Computed values

At the Boltzmann equation in r2SCAN+rVV10 level, Cd4PTe2I (Pmn21) (temperature: 300) shows an average κ_lat (r2SCAN+vdW, 300 K) of 1.05 W/(m K), a lowest principal lattice thermal conductivity at 300 K from the phonon Boltzmann equation with r2SCAN force constants of 0.93 W/(m K), a κ_ph anisotropy ratio (max/min, 300 K, r2SCAN-BTE) of 1.23, a mean ratio of phonon line width to phonon frequency at 300 K (DFT-BTE, r2SCAN) of 4.40 % and a Wigner coherence term as a fraction of the total lattice thermal conductivity at 300 K (r2SCAN, Boltzmann transport) of 9.00 %.
According to r2SCAN, scandium tribromide (R-3c, no. 167) has a net magnetic moment μ of 0.00 μB/atom.
At the r2SCAN+rVV10 level, thallium bismuth ditelluride (P63/mmc, no. 194) shows a formation enthalpy of -0.34 eV atom⁻¹.
According to r2SCAN, Ge4Mo3N9 (P-6m2, no. 187) has a net magnetic moment μ of 0.00 μB/atom.
At the Meep, on r2SCAN+rVV10 level, Sb2Se (P-3m1, no. 164) shows an extinction ratio of the wire-grid polariser at a wavelength of 248 nm of 20.0 dB and a wire grid polarizer transmission (248 nm) of 50 %.
According to PBEsol, MgZn2Al2Ge2 (P-3m1) has a V/N of 18.8 Å^3/atom.
According to r2SCAN, Pd3CuZn5 (I4mm) has a width of the energy window where the principal components of Re ε differ in sign of 0.00 eV, a CIE 1976 a,b chroma of 15, a perceptual lightness L* of 87, a CIE a* of 1, a color coordinate b* of 15 and a smallest principal value of ħω_p of 5.36 eV.
At the r2SCAN+U level, CuOsF6 (P-1) (remark: the magnetic order is undecided) shows a net magnetic moment μ of 0.00 μB/atom.
According to derived from displacements and Berry phases for the dielectric response (r2SCAN+U), WSi2O6 (C2/c, no. 15) has a lowest polar transverse optical phonon frequency ω_TO of 102 cm⁻¹.
According to r2SCAN+rVV10, Hg2CdZnSe4 (I-42m) has a net magnetic moment μ of 0.00 μB/atom.
According to r2SCAN, Y2Sc2Zr2BeB11 (Pm, no. 6) has a V/N of 11.1 Å^3/atom.
At the Boltzmann equation in r2SCAN level, coesite (silicon dioxide) (temperature: 300) shows a mean phonon thermal conductivity at 300 K calculated with the r2SCAN functional of 8.42 W/(m K), a lowest principal lattice thermal conductivity at 300 K from the phonon Boltzmann equation with r2SCAN force constants of 6.47 W/(m K), a κ_ph anisotropy ratio (max/min, 300 K, r2SCAN-BTE) of 1.60, a mean relative phonon linewidth at 300 K (r2SCAN) of 1.2 % and a Wigner coherence term as a fraction of the total lattice thermal conductivity at 300 K (r2SCAN, Boltzmann transport) of 7.00 %. As measured, SiO2 (amorphous, vitreous silica) has a thermal conductivity of 1.38 W/(m K) (298 K).
According to r2SCAN, Reuss's bound at 300 K, CaGeO3 (I41/a) has a bulk modulus (Reuss bound) at 300 K calculated with r²SCAN of 122.9 GPa. In the lab, it shows a bulk modulus of 124 GPa (garnet).
According to r2SCAN, Ce2Lu10Pt3Al2Sn7O42 (P-3m1, no. 164) has a shear modulus G of 102 GPa and a Young's modulus (Y) of 262 GPa.
According to r2SCAN, Pb2GeTa4O13 (P21, no. 4) has a volumetric mass density of 7.97 g/cm3, a decomposition energy ΔE_d (compound minus competing phases) of 13 meV atom⁻¹ and a cohesive energy E_c of 6.50 eV atom⁻¹.
At the r2SCAN+rVV10 level, MgSb(BF4)2F3 (R3, no. 146) shows a V/N of 12.3 Å^3/atom.
At the HSE06 level, Na2AgPO4 (Pmn21) shows a V/N of 13.9 Å^3/atom.
According to r2SCAN, the (100) face of SiN2 (Pa-3, no. 205) has a γ_surf of 2.50 J/m2.
According to r2SCAN, MgBe4Se5 (I-4, no. 82) has a net magnetic moment μ of 0.00 μB/atom.
At the Boltzmann equation in r2SCAN+U level, Gd3Ti4SbO14 (P21, no. 4) (temperature: 300) shows a r2SCAN+U average phonon linewidth-to-frequency ratio at 300 K of 3.6 % and a relative contribution of phonon coherences to the lattice thermal conductivity at 300 K (BTE, r2SCAN+U) of 30.97 %.
According to r2SCAN+rVV10, HgTe6 (C2/c) has a formation enthalpy of -0.03 eV atom⁻¹.
At the Meep, on r2SCAN+rVV10 with the gap of G0W0@r2SCAN level, ZnIn3SnN5 (P21, no. 4) (gap: G0W0, wavelength: 193, period: 100, width: 30, height: 150) shows an extinction ratio of the wire-grid polariser at a wavelength of 193 nm of 42.2 dB and a wire grid polarizer transmission (193 nm) of 29 %.
According to r2SCAN with the coupling to phonons, HoYRu2B4 (Amm2, no. 38) has an electronic heat capacity coefficient γ_el (r2SCAN functional) of 7.24 mJ/(mol K²).
According to r2SCAN, Tb5Ge3C (P63/mcm, no. 193) has a formation enthalpy of -0.86 eV atom⁻¹.
At the PBEsol level, the (110) surface of TiTaRu2 (Fm-3m) shows a WF of 4.61 eV.
According to r2SCAN, the (11-21) face of CrV3N4 (P-6m2, no. 187) (no spin) has a γ_surf of 3.10 J/m2.
At the r2SCAN level, MgTcGaAl3 (P6322, no. 182) shows a net magnetic moment μ of 0.00 μB/atom.
According to HSE06 with spin-orbit coupling where it matters, over all directions, ScAlCO (P-3m1, no. 164) has an electron band mass of 0.57 m_0.
According to HSEsol, MgBe4Te5 (P21, no. 4) has a calculated electronic band gap of 2.96 eV.
According to HSE06, SrPb3Dy2Ta2O12 (P21, no. 4) (remark: 4f levels left out) has a calculated electronic band gap of 4.31 eV.
At the r2SCAN level, ScTaN2 (P63/mmc) shows a net magnetic moment μ of 0.00 μB/atom.
At the HSE06 level, MgSb2 (I4122) shows a calculated electronic band gap of 1.31 eV.